According to HSE06, Ag₃S₄TlZr in P4̄3m has a calculated lowest direct bandgap of 3.493 eV and a reciprocal of the direction-averaged inverse hole effective mass of 0.810 mₑ.

According to PBEsol, C₄HfW₂Zr in P2/m has a Debye temperature from elastic constants of 609.6 K.

At the r2SCAN level, As₂CoRh in P3̄m1 shows a calculated electronic band gap of 0.0 eV.

At the PET-OMat-S (machine-learned potential) level, Al₄CoGd in Cmcm (remark: without LO-TO splitting) shows an ω_max(Γ) of 404 cm^-1.

According to BEEF-vdW, BaCoLaMg₂ in P4/mmm has a mean density of states in a window of roughly ±0.2 eV centred on EF of 0.744 states/eV per atom.

According to PBE0, Al₂Ga₂MgO₈Zn in Imm2 (-1.5% (001) biaxial strain, out-of-plane dimension fixed) has a calculated lowest direct bandgap of 6.417 eV and a 50th-percentile optical transition energy of 14.57 eV.

According to r2SCAN, R-phase NiTi in P3̄ (uniaxial strain ε = +1% along [0001]) has a calculated electronic band gap of 0.0 eV. In the lab, unstrained NiTi (austenite, Pm-3m) shows a band gap of 0 eV (metallic, no gap).

At the PBEsol level, Ge₂N₄Si in Fd3̄m ((001) plane strained biaxially by -1.5%) shows a volumetric mass density of 5.901 g cm⁻³, a nearest-neighbor distance averaged over all atoms of 1.838 Å, a shortest bond length from N to its first coordination sphere of 1.786 Å, a d_max from N to its first coordination shell of 2.003 Å and an out-of-plane strain normal to (001) of 1.173 %.

At the PET-OMat-S (machine-learned potential) level, BGaN₂ in R3m shows a heat of formation of -0.5 eV/atom.

According to HSE06, NbP₅Sc₄ in Immm has a calculated electronic band gap of 0.0 eV.

According to HSE06, Cd₄OTe₃ in P3m1 has a conduction-band effective mass of 0.09 mₑ.

At the HSE06 level, CaAg2SnS4 in I222 shows an a-axis length of 6.851 Å, a unit cell dimension b of 7.224 Å, a c of 7.891 Å, a volumetric mass density of 4.276 g cm⁻³ and a nearest-neighbor distance averaged over all atoms of 2.465 Å.

At the N12 level, Ba₂CaSSe₃Sr in C2/m (C2/m configuration, 50% heteroatomic pairs) shows a conduction-band effective mass of 0.42 mₑ.

According to LDA (VWN), Ru₄Ti₃ in I4/mmm (at the lattice parameters of Ti₃Cu₄) has a mean density of states in a window of roughly ±0.2 eV centred on EF of 0.973 states/eV per atom.

At the r²SCAN0 level, Na₂Se₂Sr in P3̄m1 ((112̄0) plane strained biaxially by -2%) shows a calculated lowest direct bandgap of 4.398 eV.

At the PET-OMat-S (machine-learned potential) level, BiTeU in P4/nmm ((001) plane strained biaxially by +1%) shows a mean atomic volume of 30 A^3/atom.